First-principles data

ordered Mg$_{0.2}$Cd$_{0.2}$Zn$_{0.6}$Te in R3m, #160 / r2SCAN / electron band mass: 0.12 mₑ